Computed values

formula & space group & case & functional & substitution energy [eV] \\
\hline
Al7P2As3Sb2 & R3m & substitutional C impurity at the P site (site 2 of 2), 1 in 8 & GGA-PBEsol & 2.13 \\